DFT results

Crystal  Space group  System  Method  Remark  Vertical emission energy if radiative (hole capture at charge 0) [eV]
monoclinic hafnium dioxide  P2_1/c  Sn dopant on a Hf site neighboring a C dopant on an O site, on O bonded to 3 Hf at 2.08 Å on average, magnetization 1 μB per cell at charge +1 and 2 μB per cell at charge 0  DFT-r2SCAN  one charge is never the lowest (negative U); the spin is unsure; the host also self-traps holes; such energies were too low in their lab check  0.06